{"formula": "SrCaZn", "sg": "I4mm", "xc": "DFT (r2SCAN)", "Vzz(Sr) [×10²¹ V/m²]": -1.62, "EFG asymmetry (Sr)": 0.00, "modulus of the strontium nuclear quadrupole coupling e²Qq/h [MHz]": 11.9, "highest nuclear quadrupole resonance frequency of strontium [MHz]": 1.99, "Vzz(Ca) [×10²¹ V/m²]": 1.08, "EFG asymmetry (Ca)": 0.00}
{"formula": "Zn2Ni21B20", "sg": "I4/mmm, No. 139", "xc": "DFT (r2SCAN)", "Vzz(Zn) [×10²¹ V/m²]": -1.28, "EFG asymmetry (Zn)": 0.00, "modulus of the zinc nuclear quadrupole coupling e²Qq/h [MHz]": 3.78, "highest nuclear quadrupole resonance frequency of zinc [MHz]": 1.13}
{"formula": "B20 CoSi", "xc": "DFT (r2SCAN)", "Vzz(Co) [×10²¹ V/m²]": 0.50, "EFG asymmetry (Co)": 0.00, "modulus of the cobalt nuclear quadrupole coupling e²Qq/h [MHz]": 5.05, "highest nuclear quadrupole resonance frequency of cobalt [MHz]": 1.08, "Vzz(Si) [×10²¹ V/m²]": -2.39, "EFG asymmetry (Si)": 0.00}
{"formula": "BiLa4Sb2Se", "sg": "P2/m, No. 10", "xc": "r2SCAN+rVV10", "Vzz(Bi) [×10²¹ V/m²]": 3.24, "EFG asymmetry (Bi)": 0.45, "modulus of the bismuth nuclear quadrupole coupling e²Qq/h [MHz]": 33.1, "highest nuclear quadrupole resonance frequency of bismuth [MHz]": 5.42, "Vzz(Se) [×10²¹ V/m²]": 1.59, "EFG asymmetry (Se)": 0.34}
{"formula": "Tl2Cu(SeO4)2·6H2O", "sg": "P21/c, No. 14", "xc": "r2SCAN+U", "Vzz(Tl) [×10²¹ V/m²]": -2.24, "EFG asymmetry (Tl)": 0.96, "Vzz(Cu) [×10²¹ V/m²]": -22.0, "EFG asymmetry (Cu)": 0.43, "modulus of the copper nuclear quadrupole coupling e²Qq/h [MHz]": 117, "highest nuclear quadrupole resonance frequency of copper [MHz]": 60.1}
{"formula": "AcBa2KS4", "sg": "P2/m, No. 10", "xc": "r2SCAN+rVV10", "Vzz(K) [×10²¹ V/m²]": -0.55, "EFG asymmetry (K)": 0.90, "modulus of the potassium nuclear quadrupole coupling e²Qq/h [MHz]": 0.808, "highest nuclear quadrupole resonance frequency of potassium [MHz]": 0.456, "Vzz(Ac) [×10²¹ V/m²]": -13.8, "EFG asymmetry (Ac)": 0.67}
{"formula": "PuY3Rb3S8", "sg": "R-3m, No. 166", "xc": "r2SCAN+rVV10", "Vzz(Rb) [×10²¹ V/m²]": -6.18, "EFG asymmetry (Rb)": 0.43, "modulus of the rubidium nuclear quadrupole coupling e²Qq/h [MHz]": 20.0, "highest nuclear quadrupole resonance frequency of rubidium [MHz]": 10.3, "Vzz(Y) [×10²¹ V/m²]": 2.57, "EFG asymmetry (Y)": 0.05}
{"formula": "PaCs2Cl6", "sg": "Fm-3m, No. 225", "xc": "r2SCAN+rVV10", "Vzz(Cs) [×10²¹ V/m²]": 0.00, "Vzz(Pa) [×10²¹ V/m²]": 0.00, "Vzz(Cl) [×10²¹ V/m²]": 0.90, "EFG asymmetry (Cl)": 0.00, "modulus of the chlorine nuclear quadrupole coupling e²Qq/h [MHz]": 1.77, "highest nuclear quadrupole resonance frequency of chlorine [MHz]": 0.886}
{"formula": "Ce2N2S", "sg": "P-3m1, No. 164", "xc": "DFT (r2SCAN)", "Vzz(S) [×10²¹ V/m²]": 1.46, "EFG asymmetry (S)": 0.00, "modulus of the sulfur nuclear quadrupole coupling e²Qq/h [MHz]": 2.45, "highest nuclear quadrupole resonance frequency of sulfur [MHz]": 1.22}
{"formula": "bloedite (Na2Mg(SO4)2·4H2O)", "xc": "DFT (r2SCAN)", "Vzz(Na) [×10²¹ V/m²]": -0.65, "EFG asymmetry (Na)": 0.23, "modulus of the sodium nuclear quadrupole coupling e²Qq/h [MHz]": 1.65, "highest nuclear quadrupole resonance frequency of sodium [MHz]": 0.830, "Vzz(Mg) [×10²¹ V/m²]": -0.65, "EFG asymmetry (Mg)": 0.25}
{"formula": "ordered K1.5Na0.5HfS3", "sg": "C2/m, No. 12", "xc": "DFT (r2SCAN)", "Vzz(Na) [×10²¹ V/m²]": 0.32, "EFG asymmetry (Na)": 0.39, "modulus of the sodium nuclear quadrupole coupling e²Qq/h [MHz]": 0.809, "highest nuclear quadrupole resonance frequency of sodium [MHz]": 0.415, "Vzz(Hf) [×10²¹ V/m²]": 0.63, "EFG asymmetry (Hf)": 0.22}
{"formula": "IrFe6Si", "sg": "P4/mmm, No. 123", "xc": "DFT (r2SCAN)", "Vzz(Si) [×10²¹ V/m²]": 0.27, "EFG asymmetry (Si)": 0.00}
{"formula": "Ba2Mg", "sg": "I4/mmm", "xc": "DFT (r2SCAN)", "Vzz(Ba) [×10²¹ V/m²]": 0.00, "Vzz(Mg) [×10²¹ V/m²]": 0.31, "EFG asymmetry (Mg)": 0.00, "modulus of the magnesium nuclear quadrupole coupling e²Qq/h [MHz]": 1.48, "highest nuclear quadrupole resonance frequency of magnesium [MHz]": 0.444}
{"formula": "Nb2TiTe2Se4", "sg": "Cm, No. 8", "xc": "r2SCAN+rVV10", "Vzz(Ti) [×10²¹ V/m²]": -4.69, "EFG asymmetry (Ti)": 0.28, "modulus of the titanium nuclear quadrupole coupling e²Qq/h [MHz]": 28.0, "highest nuclear quadrupole resonance frequency of titanium [MHz]": 5.96}
{"formula": "AlNiTeO6", "sg": "P42nm, No. 102", "xc": "r2SCAN+U", "Vzz(Ni) [×10²¹ V/m²]": -13.1, "EFG asymmetry (Ni)": 0.01, "modulus of the nickel nuclear quadrupole coupling e²Qq/h [MHz]": 51.3, "highest nuclear quadrupole resonance frequency of nickel [MHz]": 25.7, "Vzz(Al) [×10²¹ V/m²]": 1.91, "EFG asymmetry (Al)": 0.65}
{"formula": "Sr2Mg2Au", "sg": "C2/c", "xc": "DFT (r2SCAN)", "Vzz(Sr) [×10²¹ V/m²]": 1.32, "EFG asymmetry (Sr)": 0.82, "modulus of the strontium nuclear quadrupole coupling e²Qq/h [MHz]": 9.74, "highest nuclear quadrupole resonance frequency of strontium [MHz]": 1.53, "Vzz(Mg) [×10²¹ V/m²]": 0.97, "EFG asymmetry (Mg)": 0.46}
{"formula": "Bi3LaO4Cl4", "sg": "Amm2, No. 38", "xc": "DFT (r2SCAN)", "Vzz(La) [×10²¹ V/m²]": -3.59, "EFG asymmetry (La)": 0.35, "modulus of the lanthanum nuclear quadrupole coupling e²Qq/h [MHz]": 17.9, "highest nuclear quadrupole resonance frequency of lanthanum [MHz]": 3.79}
{"formula": "BaSrCu3CmO7", "sg": "Pmm2, No. 25", "xc": "r2SCAN+U", "Vzz(Ba) [×10²¹ V/m²]": 11.1, "EFG asymmetry (Ba)": 0.65, "modulus of the barium nuclear quadrupole coupling e²Qq/h [MHz]": 63.4, "highest nuclear quadrupole resonance frequency of barium [MHz]": 33.9, "Vzz(Sr) [×10²¹ V/m²]": -5.40, "EFG asymmetry (Sr)": 0.72}
{"formula": "Zn2VO7P", "sg": "Cm, No. 8", "xc": "DFT (r2SCAN)", "Vzz(Zn) [×10²¹ V/m²]": 4.99, "EFG asymmetry (Zn)": 0.93, "modulus of the zinc nuclear quadrupole coupling e²Qq/h [MHz]": 14.7, "highest nuclear quadrupole resonance frequency of zinc [MHz]": 3.94, "Vzz(V) [×10²¹ V/m²]": 8.34, "EFG asymmetry (V)": 0.41}
{"formula": "θ-Ga2Cu", "xc": "DFT (r2SCAN)", "Vzz(Cu) [×10²¹ V/m²]": 0.03, "Vzz(Ga) [×10²¹ V/m²]": -5.04, "EFG asymmetry (Ga)": 0.00, "modulus of the gallium nuclear quadrupole coupling e²Qq/h [MHz]": 20.8, "highest nuclear quadrupole resonance frequency of gallium [MHz]": 10.4}
{"formula": "MgYKTe3", "sg": "Cmcm, No. 63", "xc": "r2SCAN+rVV10", "Vzz(Mg) [×10²¹ V/m²]": -0.78, "EFG asymmetry (Mg)": 0.38, "modulus of the magnesium nuclear quadrupole coupling e²Qq/h [MHz]": 3.77, "highest nuclear quadrupole resonance frequency of magnesium [MHz]": 1.10}
{"formula": "PtTeS", "sg": "C2/m, No. 12", "xc": "r2SCAN+rVV10", "Vzz(Te) [×10²¹ V/m²]": -6.64, "EFG asymmetry (Te)": 0.60, "Vzz(S) [×10²¹ V/m²]": -4.40, "EFG asymmetry (S)": 0.02, "modulus of the sulfur nuclear quadrupole coupling e²Qq/h [MHz]": 7.38, "highest nuclear quadrupole resonance frequency of sulfur [MHz]": 3.69}
{"formula": "Ba2GeN", "sg": "Pnma", "xc": "r2SCAN+rVV10", "Vzz(Ge) [×10²¹ V/m²]": -5.75, "EFG asymmetry (Ge)": 0.88, "modulus of the germanium nuclear quadrupole coupling e²Qq/h [MHz]": 27.2, "highest nuclear quadrupole resonance frequency of germanium [MHz]": 4.24, "Vzz(N) [×10²¹ V/m²]": 2.59, "EFG asymmetry (N)": 0.49}
{"formula": "ZnCO3", "sg": "Pnma, No. 62", "xc": "DFT (r2SCAN)", "Vzz(Zn) [×10²¹ V/m²]": -2.06, "EFG asymmetry (Zn)": 0.46, "modulus of the zinc nuclear quadrupole coupling e²Qq/h [MHz]": 6.09, "highest nuclear quadrupole resonance frequency of zinc [MHz]": 1.76, "Vzz(C) [×10²¹ V/m²]": 3.20, "EFG asymmetry (C)": 0.02}
{"formula": "Al2AgMg3Y3", "sg": "P-62m, No. 189", "xc": "DFT (r2SCAN)", "Vzz(Y) [×10²¹ V/m²]": -5.22, "EFG asymmetry (Y)": 0.68, "Vzz(Mg) [×10²¹ V/m²]": -0.07, "EFG asymmetry (Mg)": 0.66, "modulus of the magnesium nuclear quadrupole coupling e²Qq/h [MHz]": 0.342, "highest nuclear quadrupole resonance frequency of magnesium [MHz]": 0.096}
{"formula": "LaYScTe3", "sg": "P21/m", "xc": "r2SCAN+rVV10", "Vzz(Sc) [×10²¹ V/m²]": 1.58, "EFG asymmetry (Sc)": 0.21, "modulus of the scandium nuclear quadrupole coupling e²Qq/h [MHz]": 8.40, "highest nuclear quadrupole resonance frequency of scandium [MHz]": 1.79}
{"formula": "KLiCu2Se2", "sg": "P-3m1", "xc": "DFT (r2SCAN)", "Vzz(Se) [×10²¹ V/m²]": -9.08, "EFG asymmetry (Se)": 0.00}
{"formula": "MAX-phase GaTi2C", "xc": "DFT (r2SCAN)", "Vzz(Ti) [×10²¹ V/m²]": 2.01, "EFG asymmetry (Ti)": 0.00, "modulus of the titanium nuclear quadrupole coupling e²Qq/h [MHz]": 12.0, "highest nuclear quadrupole resonance frequency of titanium [MHz]": 2.57, "Vzz(Ga) [×10²¹ V/m²]": -15.8, "EFG asymmetry (Ga)": 0.00}
{"formula": "ZnScInTe3", "sg": "Pnma", "xc": "r2SCAN+rVV10", "Vzz(Zn) [×10²¹ V/m²]": -1.20, "EFG asymmetry (Zn)": 0.29, "modulus of the zinc nuclear quadrupole coupling e²Qq/h [MHz]": 3.55, "highest nuclear quadrupole resonance frequency of zinc [MHz]": 1.05, "Vzz(Sc) [×10²¹ V/m²]": -0.55, "EFG asymmetry (Sc)": 0.94}
{"formula": "La4CoAg3", "sg": "P4/mmm", "xc": "DFT (r2SCAN)", "Vzz(Co) [×10²¹ V/m²]": -0.25, "EFG asymmetry (Co)": 0.00, "modulus of the cobalt nuclear quadrupole coupling e²Qq/h [MHz]": 2.55, "highest nuclear quadrupole resonance frequency of cobalt [MHz]": 0.546}
{"formula": "C16H14IN3O2", "sg": "P1, No. 1", "xc": "r2SCAN+rVV10", "Vzz(I) [×10²¹ V/m²]": 106, "EFG asymmetry (I)": 0.07, "modulus of the iodine nuclear quadrupole coupling e²Qq/h [MHz]": 1760, "highest nuclear quadrupole resonance frequency of iodine [MHz]": 527}
{"formula": "AlNaRb2Cl6", "sg": "Fm-3m, No. 225", "xc": "r2SCAN+rVV10", "Vzz(Rb) [×10²¹ V/m²]": 0.00, "Vzz(Na) [×10²¹ V/m²]": 0.00, "Vzz(Al) [×10²¹ V/m²]": 0.00, "Vzz(Cl) [×10²¹ V/m²]": 10.7, "EFG asymmetry (Cl)": 0.00, "modulus of the chlorine nuclear quadrupole coupling e²Qq/h [MHz]": 21.0}